Computed values

A pair made of P substituting for Si and vanadium substituting for Si in 4H-CSi (4H polytype, charge 0, spin 1, on the quasi-cubic site of Si and the quasi-cubic site of Si, about C1 symmetry, nucleus: Si with 4 C at 1.84 to 1.90 Å, 3.09 Å from the atom with the most spin) was studied in DD-PBE0 on HSE06 geometries (remark: the isotropic part lacks core polarization), where its isotropic ²⁹Si hyperfine coupling a equals -19.5 MHz and its axial ²⁹Si hyperfine coupling b (A∥ = a + 2b) equals -0.86 MHz.
Pd substituting for Si (Pd_Si) in zinc blende Si0.5Ge0.5 (an ordered alloy, charge +1, spin 1/2, about C3v symmetry, nucleus: Si with 4 Ge at 2.40 Å, 5.99 Å from the atom with the most spin, mean of 3 alike) was studied in r2SCAN on HSE06 geometries (remark: sensitive to the k-mesh; the isotropic part lacks core polarization), where its isotropic ²⁹Si hyperfine coupling a equals -9.88 MHz and its axial ²⁹Si hyperfine coupling b (A∥ = a + 2b) equals -1.91 MHz.
Within DD-PBE0 on HSE06 geometries, the Mg-Si pair (Mg_Si–Si_N) in β-N4Si3 [P63/m] (charge 0, spin 1/2, on the N site with 3 Si at a mean 1.73 Å, about Cs symmetry, nucleus: Si with 3 N at 1.75 to 1.76 Å, with the most spin) (remark: the isotropic part lacks core polarization) is found to have an isotropic ²⁹Si hyperfine coupling a of -636 MHz and an axial ²⁹Si hyperfine coupling b (A∥ = a + 2b) of -33.7 MHz.
Sn on Si's site next to interstitial Cr in diamond cubic Si [Fd-3m] (charge +1, spin 5/2, about C2v symmetry, nucleus: Si with 4 Si at 2.33 to 2.42 Å and 1 Cr at 2.48 Å, 2.48 Å from the atom with the most spin, mean of 2 alike) was studied in PBEsol on HSE06 geometries (remark: the isotropic part lacks core polarization), where its isotropic ²⁹Si hyperfine coupling a equals 4.05 MHz and its axial ²⁹Si hyperfine coupling b (A∥ = a + 2b) equals 1.08 MHz.
The Si-Y pair (Si_Hf–Y_Hf) in HfO4Si [I41/amd] (charge 0, spin 1/2, about Cs symmetry, nucleus: Si with 4 O at 1.59 to 1.70 Å, 1.7 Å from the atom with the most spin) was studied in r2SCAN on HSE06 geometries (remark: a lower, rearranged state exists; the isotropic part lacks core polarization), where its isotropic ²⁹Si hyperfine coupling a equals 30.4 MHz and its axial ²⁹Si hyperfine coupling b (A∥ = a + 2b) equals -0.87 MHz.
Si on La's site next to a vacancy of La in hexagonal La2O3 [P-3m1] (charge -1, spin 1/2, about C1 symmetry, nucleus: Si with 4 O at 1.63 to 1.68 Å and 1 La at 3.25 Å, part of the defect, 3.85 Å from the atom with the most spin) was studied in DD-PBE0 on HSE06 geometries (remark: this charge is never the stable one; the isotropic part lacks core polarization), where its isotropic ²⁹Si hyperfine coupling a equals 0.22 MHz and its axial ²⁹Si hyperfine coupling b (A∥ = a + 2b) equals -0.24 MHz.
Mn substituting for Si (Mn_Si) in N2OSi2 [Cmc21] (charge -1, spin 2, about C1 symmetry, nucleus: Si with 1 O at 1.64 Å and 3 N at 1.68 to 1.74 Å, 3.0 Å from the atom with the most spin) was studied in DD-PBE0 on HSE06 geometries (remark: the isotropic part lacks core polarization), where its isotropic ²⁹Si hyperfine coupling a equals -3.62 MHz and its axial ²⁹Si hyperfine coupling b (A∥ = a + 2b) equals -0.61 MHz.
Within PBEsol on HSE06 geometries, the Zr-Zr pair (Zr_Si–Zr_Si) in alpha-quartz O2Si [P3221] (charge +1, spin 1/2, about C1 symmetry, nucleus: Si with 4 O at 1.60 to 1.62 Å, 3.26 Å from the atom with the most spin) (remark: the isotropic part lacks core polarization) is found to have an isotropic ²⁹Si hyperfine coupling a of 1.87 MHz and an axial ²⁹Si hyperfine coupling b (A∥ = a + 2b) of -0.39 MHz.
Within PBEsol on HSE06 geometries, the F-H pair (F_O–H_i) in O4SiZr [I41/amd] (charge +1, spin 1/2, about C1 symmetry, nucleus: Si with 4 O at 1.60 to 1.73 Å, 3.11 Å from the atom with the most spin) (remark: this charge is never the stable one; the isotropic part lacks core polarization) is found to have an isotropic ²⁹Si hyperfine coupling a of -2.64 MHz and an axial ²⁹Si hyperfine coupling b (A∥ = a + 2b) of -0.23 MHz.